{"formula": "Ba2ZnIn3Ga4", "sg": "P-4m2", "case": "neutral Ga vacancy (V_Ga) (site 3 of 3), calculated in a cell of 30 atoms", "xc": "DFT (r2SCAN)", "mean radial displacement of the defect's first coordination shell (positive outward) [Å]": -0.025, "maximum displacement of a host atom from its unrelaxed position [Å]": 0.268}
{"formula": "BaNiGe", "sg": "Cmce", "case": "(001) surface, 7.7 Å film", "xc": "optPBE-vdW", "electronic DOS in a window of about ±0.2 eV centered on the Fermi energy [states/eV per atom]": 0.846}
{"formula": "(11-20) HfPt2O6 surface", "sg": "P-31m", "case": "slab thickness = 10.4 Å", "xc": "DFT-PBEsol", "remark": "doubtful: the gap is so narrow that the bands may be crossed or inverted", "calculated band gap [eV]": 0.07}
{"formula": "YScC3N6", "sg": "Cm", "xc": "hybrid DFT (HSE06)", "calculated band gap [eV]": 3.17}
{"formula": "CdZn3Se3Te", "sg": "R3m", "case": "substitutional Ga impurity at the Cd site (Ga_Cd), substitution level 1/4", "xc": "hybrid DFT (HSE06)", "remark": "doubtful: it includes the strain energy of another functional's geometry", "ΔE_sub [eV]": 1.34}
{"formula": "Fe3O4", "sg": "Fd-3m", "case": "Br substituting for Fe (4-fold site), 1 in 12", "xc": "DFT (r2SCAN)", "remark": "doubtful", "ΔE_sub [eV]": 4.79}
{"formula": "RbScTl2Cl6", "sg": "R3", "xc": "DFT-PBEsol", "static dielectric constant κ": 9.4}
{"formula": "magnesium orthogermanate", "sg": "Fd-3m", "case": "substitutional Pb impurity at the Mg site (Pb_Mg), substitution level 1/16", "xc": "PBE0", "calculated largest eigenvalue gap in the neighborhood of the Fermi level [eV]": 3.816, "calculated occupied-unoccupied gap [eV]": 3.816, "measured": "Mg2GeO4 (spinel, Fd-3m): optical gap = 5.1 eV (film, spectroscopic ellipsometry)"}
{"formula": "Zr3Pd2In", "sg": "P4/mmm", "case": "neutral Pd-on-In antisite, 24-atom cell", "xc": "DFT-PBEsol", "electronic DOS in a window of about ±0.4 eV centered on the Fermi energy [states/eV per atom]": 1.002}
{"formula": "K2TlInO4", "sg": "P2/m", "case": "neutral O vacancy (V_O) (next to 2 In and 1 Tl), calculated in a cell of 32 atoms", "xc": "BLYP+D3(BJ)", "calculated largest eigenvalue gap in the neighborhood of the Fermi level [eV]": 1.216, "calculated occupied-unoccupied gap [eV]": 1.216}
{"formula": "CoCl3", "case": "neutral Cl-on-Co antisite in a sheet, 32-atom cell", "xc": "HSE06+SOC", "electron affinity χ [eV]": 6.50}
{"formula": "V5Cu", "sg": "Cmmm", "xc": "DFT-PBEsol", "remark": "without LO-TO splitting", "maximum zone-center phonon frequency (no LO-TO splitting) [1/cm]": 295}
{"formula": "(100) Pd2AuIn2 surface", "sg": "P4/mbm", "case": "slab thickness = 11.1 Å", "xc": "DFT (r2SCAN)", "surface energy [J m-2]": 1.22}
{"formula": "MnFe3Co2", "sg": "Cmmm", "case": "(010) surface, 17.9 Å film", "xc": "hybrid DFT (HSE06)", "electronic DOS in a window of about ±0.2 eV centered on the Fermi energy [states/eV per atom]": 0.283, "spin polarization P close to the Fermi level [%]": -29.44, "largest local magnetic moment (spin contribution) [μB]": 3.594}
{"formula": "Mg3ScZn8", "sg": "P3m1", "case": "neutral Sc-on-Zn antisite defect (Sc_Zn) (site 4 of 4), calculated in a cell of 36 atoms", "xc": "DFT-PBEsol", "electronic DOS in a window of about ±0.4 eV centered on the Fermi energy [states/eV per atom]": 0.389}
{"formula": "(100) YPd3Au4 surface", "sg": "Immm", "case": "slab thickness = 9.9 Å", "xc": "hybrid DFT (HSE06)", "E_vac − EF [eV]": 4.38}
{"formula": "MoSi2-type Ti2Pd", "sg": "I4/mmm", "case": "Al substituting for Pd, 1 in 9", "xc": "DFT (r2SCAN)", "electronic DOS in a window of about ±0.4 eV centered on the Fermi energy [states/eV per atom]": 0.734}
{"formula": "Nb8Au", "sg": "I4/mmm", "xc": "PET-MAD-S 1.6 (machine-learned potential)", "remark": "without LO-TO splitting", "maximum zone-center phonon frequency (no LO-TO splitting) [1/cm]": 220}
{"formula": "Sr2Ni4SnSb3", "sg": "P-4m2", "case": "neutral Sb vacancy (V_Sb) (4-fold site), 30-atom cell, μi = μi(pure element)", "xc": "vdW-DF-cx", "remark": "doubtful: it includes the strain energy of another functional's geometry", "defect formation energy [eV]": 2.30}
{"formula": "Pd3In", "sg": "Pm-3m", "case": "substitutional Ru impurity at the In site (Ru_In), substitution level 1/8", "xc": "DFT-PBEsol", "cell length a [Å]": 3.955, "average distance from the dopant site to its 12 nearest neighbors [Å]": 2.743, "volume change per atom [%]": -1.124}
{"formula": "Zr2Ti2N3", "sg": "C2/m", "case": "(110) surface, 9.0 Å film", "xc": "hybrid DFT (HSE06)", "calculated band gap [eV]": 0.00}
{"formula": "BaSrMn2O5", "sg": "P4/mmm", "xc": "DFT-PBEsol", "remark": "not the ground state", "electronic DOS in a window of about ±0.4 eV centered on the Fermi energy [states/eV per atom]": 0.273, "spin polarization P close to the Fermi level [%]": 30.59, "largest local magnetic moment (spin contribution) [μB]": 3.191}
{"formula": "Ta2CrSe6", "sg": "C2/m", "case": "sheet, 1 layer", "xc": "hybrid DFT (HSE06)", "electronic DOS in a window of about ±0.2 eV centered on the Fermi energy [states/eV per atom]": 0.229, "spin polarization P close to the Fermi level [%]": -46.74, "largest local magnetic moment (spin contribution) [μB]": 3.028}
{"formula": "potassium sodium niobium oxide K2NaNbO4", "sg": "I-4", "case": "Rb dopant on a K site (site 2 of 2), 1-in-10 replacement", "xc": "AM05", "calculated largest eigenvalue gap in the neighborhood of the Fermi level [eV]": 4.243, "calculated occupied-unoccupied gap [eV]": 4.243}